compound  case  method  remark  ¹⁷O C_Q [MHz]  asymmetry parameter of the nuclear quadrupole interaction
amorphous-phase InGaZnO4  O atom (bonded to 3 In and 1 Ga; 2.95 Å from the defect) at interstitial H (charge -1; as a hydroxyl; nearest metals Ga at 2.5 Å, Ga at 2.7 Å, In at 2.7 Å, Zn at 2.7 Å and Ga at 2.8 Å)  r2SCAN  such values missed their lab check; a learned potential made the glass; it may ionize in a larger cell; metals trap two of the electrons, and in HSE06 such forms are almost never as stable as charge +1; includes a lasting rearrangement of the glass  1.67  0.82